First-principles data

DFT-r2SCAN run on GaSb, P_Ga, neutral charge state (remark: rough, as its electronic state depends on the k-points) finished: smallest eigenvalue of the on-site force-constant matrix of P = 6.0 eV/Å², intermediate principal on-site spring constant k_mid of phosphorus = 6.0 eV/Å², on-site IFC of P (stiffest axis) = 7.1 eV/Å²
DFT-PBEsol run on MgO, P_O, net charge -1 e finished: direction-independent on-site spring constant k of phosphorus = 23.0 eV/Å²
DFT-r2SCAN run on OZn, P_Zn, net charge +3 e finished: smallest eigenvalue of the on-site force-constant matrix of P = 52.8 eV/Å², intermediate principal on-site spring constant k_mid of phosphorus = 54.3 eV/Å², on-site IFC of P (stiffest axis) = 54.3 eV/Å²
DFT-HSE06 run on alpha-Al2O3 (R-3c), interstitial P, charge +3 finished: smallest eigenvalue of the on-site force-constant matrix of P = 47.7 eV/Å², intermediate principal on-site spring constant k_mid of phosphorus = 49.3 eV/Å², on-site IFC of P (stiffest axis) = 49.3 eV/Å²
DFT-PBEsol run on wurtzite BeO, P_Be, net charge +3 e (remark: from a small supercell, whose images affect the defect strongly; the force constants are rough) finished: smallest eigenvalue of the on-site force-constant matrix of P = 55.9 eV/Å², intermediate principal on-site spring constant k_mid of phosphorus = 60.7 eV/Å², on-site IFC of P (stiffest axis) = 60.7 eV/Å²
DFT-PBEsol run on 4H-CSi, P_i, 4H phase, in the +1 charge state (remark: from a small supercell, whose images affect the defect strongly) finished: smallest eigenvalue of the on-site force-constant matrix of P = 16.4 eV/Å², intermediate principal on-site spring constant k_mid of phosphorus = 26.8 eV/Å², on-site IFC of P (stiffest axis) = 39.5 eV/Å²